First-principles data

| compound | symmetry | system | theory | remark | ⁵³Cr A-tensor principal component of smallest magnitude [MHz] | middle ⁵³Cr hyperfine tensor eigenvalue (ordered by absolute value) [MHz] | ⁵³Cr hyperfine tensor eigenvalue with the largest absolute value [MHz] | core spin-polarisation contribution to the ⁵³Cr Fermi contact term [MHz] |
|---|---|---|---|---|---|---|---|---|
| alpha-alumina | R-3c, rhombohedral | point defect Cr_Al, charge -2, spin 5/2, about C3 symmetry, nucleus: Cr with 3 O at 2.01 Å, part of the defect and with the most spin | HSE06 | transition-metal guests' couplings missed their lab check; the orbital term is left out, and may be large | 14.3 | 14.3 | 17.6 | 47.0 |